First-principles data

With GGA-PBEsol, we obtain for vacancy-assisted diffusion of substitutional Al on Nb sites in niobium (Nb) (path: the lowest for long-range travel) (remark: an unconfirmed saddle) a migration barrier of 0.61 eV.
Calculations on diffusion of the Ni vacancy along the coincidence interface of NiAl(110) with Ta-terminated WC-type TaN(0001) (matched at 13:20 surface cells, rotated by 16.1°, TaN strained by 1.5% and -0.6%) with RPBE (remark: the same calculation in r2SCAN missed its lab check; an idealized interface; may depend on the cell's width) yield a migration barrier (along [001]) of 2.10 eV, a migration barrier (along [1-10]) of 2.10 eV, a migration barrier in the easiest direction minus the bulk's of -0.28 eV and a migration barrier in the easiest direction minus the bulk's, plus the segregation energy of -0.67 eV.
With r²SCAN, we obtain for Na migration by the interstitial mechanism in wurtzite AlN (P63mc) (path: the lowest for long-range travel within one plane, charge +1) (remark: depends on the cell's size; not checked against measurements) a migration barrier of 1.44 eV, a migration volume (positive if pressure raises the barrier) of 4.3 Å³, a slope of the migration barrier with tensile biaxial strain in the (001) plane of 102 meV/%, a slope of the migration barrier with tensile strain under uniaxial stress along [100] (minimum over orientations) of 36 meV/% and a slope of the migration barrier with tensile strain under uniaxial stress along [100] (maximum over orientations) of 38 meV/%.
Calculations on Ru migration by the vacancy mechanism in ZrB2 (P6/mmm) (on Zr's site, paired with a vacancy of Zr) with optB86b-vdW on r2SCAN geometries (remark: not checked against measurements; an upper bound; activation energies built on it missed their lab check) yield a migration barrier (within the (001) plane) of 5.11 eV, a upper bound on the migration barrier (in all three dimensions) of 7.78 eV and a top of the highest hop in which the guest moves (above the lowest guest-vacancy pair) of 4.05 eV.
With r²SCAN, we obtain for Snᵢ diffusion in cuprite copper(I) oxide (path: the lowest for long-range travel, charge +2) (remark: not checked against measurements) a migration barrier of 0.52 eV.
Calculations on V_AlV_Lu in Al3 Lu1 (Pm-3m, No. 221) with r²SCAN (remark: this method missed its lab check on diffusion in compounds; a lower path may exist) yield a migration barrier of 1.94 eV and an activation energy of diffusion, formation plus migration (stoichiometric crystal at 300 °C) of 4.58 eV.
With RPBE on r2SCAN geometries, we obtain for Mo vacancy migration in molybdenum mononitride (MoN) (Pnma, No. 62) (self-diffusion, axis setting a > c > b) (remark: not checked against measurements; the perfect host can distort, which makes this less sure; a lower path may be missing; activation energies built on it missed their lab check) a migration barrier (in all three dimensions) of 2.67 eV.
Calculations on diffusion of the Mo self-interstitial along the coincidence interface of tetragonal MoSi2(110) with Si-terminated 3C-SiC(111) (4:9 supercell match, relative rotation 0.1°, with the strain (-2% and -2.3%) applied to SiC) with GGA-PBEsol (remark: the same calculation in r2SCAN missed its lab check; an idealized interface; the defect's lowest form includes an antisite, and might come apart; may depend on the cell's width) yield a migration barrier (along [-111]) of 2.29 eV, a migration barrier (in the plane, perpendicular to [-111]) of 2.29 eV, a migration barrier in the easiest direction minus the bulk's of 1.06 eV and a migration barrier in the easiest direction minus the bulk's, plus the segregation energy of -4.04 eV.
Calculations on the Y adatom on Al-terminated D019 Al3Y(10-11) (most stable termination, unreconstructed) with GGA-PBEsol (remark: the same calculation in r2SCAN missed its lab check on pure metals' adatoms; its lowest form is Y on Al's site plus Al adatom; this ideal face wouldn't be stable in equilibrium) yield a migration barrier (along [010]) of 0.67 eV, an activation energy of diffusion, formation plus migration (along [010], stoichiometric crystal at 300 °C) of 1.93 eV and a migration barrier counted from the lowest metastable state on its path (along [010]) of 0.36 eV.
With r²SCAN, we obtain for Siᵢ diffusion in indium phosphide (InP) (path: the lowest for long-range travel, charge +2) a migration barrier of 1.27 eV.
With HSE06, we obtain for S migration by the vacancy mechanism in monoclinic ZrO2 (P21/c) (path: the lowest for long-range travel within one plane, on O's site, paired with a vacancy of O, charge +2) (remark: not checked against measurements) a migration barrier of 2.39 eV.
With GGA-PBEsol, we obtain for diffusion of the Si vacancy along the (114)[1-10] symmetric tilt grain boundary in C11b WSi2 (remark: not checked against measurements) a migration barrier (along [1-10]) of 0.41 eV, a migration barrier (along [22-1]) of 2.29 eV, a migration barrier in the easiest direction minus the bulk's of -0.26 eV and a migration barrier in the easiest direction minus the bulk's, plus the segregation energy of -2.37 eV.